First-principles data

InTiF4 [Pna21] by r²SCAN+U → magnetic moment 0.00 μ_B/atom
yttrium zirconium phosphide Y3ZrP4 [R-3m, #166] by DFT (r2SCAN) → magnetic moment 0.00 μ_B/atom
MnGa2Al [P-1] by DFT (r2SCAN) → magnetic moment 0.00 μ_B/atom
Cu2Ta2Se5 [P2] by r²SCAN+rVV10 → magnetic moment 0.00 μ_B/atom
Ba3Ti3O6(BO3)2 [P-62m, #189] by r²SCAN+rVV10 → magnetic moment 0.00 μ_B/atom
HfMn3Co3Ru [R-3m] by DFT (r2SCAN) → magnetic moment 1.58 μ_B/atom
SrScAlTiO6 [P21/c, #14] by DFT (r2SCAN) → magnetic moment 0.00 μ_B/atom
CoMnBO5 [P21/c, #14] by DFT (r2SCAN) → magnetic moment 0.00 μ_B/atom